La2AcCd (#123) by r²SCAN+rVV10 -> cell volume per atom 34 Å³/atom
Hg2HfCl6 (#2) by rev-vdW-DF2 -> cell volume per atom 26 Å³/atom
Ba4N2IBr (#166) by an independent-particle absorption spectrum (r²SCAN+rVV10, shifted to HSE06's gap) -> high-frequency dielectric constant ε_∞ in the independent-particle approximation 5.09, Δn(ω→0) in the IPA 0.007, index of refraction n(λ → ∞) at the independent-particle level 2.26, variation of the optical absorption onset with polarisation 0.28 eV, calculated offset of the absorption edge above E_g 0.52 eV
BiMgO2Cl (Cmcm) by r2SCAN -> E_f -1.9 eV atom⁻¹